AlIn2Sb2As in #44 / DFT-r2SCAN / formation energy from the elements -0.30 eV/atom
Mo2NbCN2 in #156 / DFT-PBE / formation energy from the elements -0.49 eV/atom
SnSb2S2Te2 in #119 / DFT-PBE / formation energy from the elements -0.04 eV/atom
Mg3O2Te in #164 / SevenNet-0 (machine-learned potential) (remark: doubtful: it relaxed to a cell whose proportions differ from the given one's by over 8%) / formation energy from the elements -1.70 eV/atom
ordered Hf0.25Ti0.75O2 in #21 / DFT-PBEsol (remark: doubtful: it includes the strain energy of another functional's geometry) / formation energy from the elements -3.25 eV/atom
In2PbCeO6 in #155 / DFT-PBE / formation energy from the elements -1.86 eV/atom
CdSn2O3 in #67 / DFT (LDA) / formation energy from the elements -1.18 eV/atom
Cr3Si-type PtTi3 / PET-OMat-S (machine-learned potential) / formation energy from the elements -0.66 eV/atom
GaInSb2N4 in #156 / DFT-PBEsol / formation energy from the elements 0.28 eV/atom
W2Re2SSe7 in P3m1 / rev-vdW-DF2 / formation energy from the elements -0.38 eV/atom
NbHf2TiO8 in #47 / DFT-PBEsol / formation energy from the elements -3.23 eV/atom
Ba3HfNb2O9 in P4/mmm / SevenNet-l3i5 (machine-learned potential) / formation energy from the elements -2.96 eV/atom
BiCuF4 in #166 / DFT-PBE / formation energy from the elements -1.79 eV/atom
Li2GeMoO6 in #148 / DFT-r2SCAN / formation energy from the elements -2.12 eV/atom
FePd (iron palladium) in #156 / DFT-PBEsol / formation energy from the elements 0.05 eV/atom
Y3Sc2AlN6 in P2/m / PET-OMat-S (machine-learned potential) / formation energy from the elements -1.57 eV/atom
Na3AgO2 in #166 / MACE-MPA-0+D3(BJ) (machine-learned potential) / formation energy from the elements -0.95 eV/atom
Co2Pd in #12 / DFT-PBE / formation energy from the elements 0.08 eV/atom
SiGeO4 in P-421m / DFT-PBEsol (remark: doubtful: it includes the strain energy of another functional's geometry) / formation energy from the elements -2.22 eV/atom
YScN2 in P4/mmm / PET-OMat-S (machine-learned potential) / formation energy from the elements -1.80 eV/atom
rock-salt titanium monocarbide in #225 / SCAN / formation energy from the elements -1.03 eV/atom [measured: formation enthalpy -184.1 kJ/mol (298.15 K, oxygen bomb calorimetry)]
HfTi2CN2 in #156 / DFT-PBEsol (remark: doubtful: it includes the strain energy of another functional's geometry) / formation energy from the elements -1.60 eV/atom
La3Ge2N3O4 in Immm / MACE-MPA-0 (machine-learned potential) / formation energy from the elements -1.90 eV/atom
WGe2 (tungsten digermanide) in #139 / PBE+rVV10L (remark: doubtful: it includes the strain energy of another functional's geometry) / formation energy from the elements 0.04 eV/atom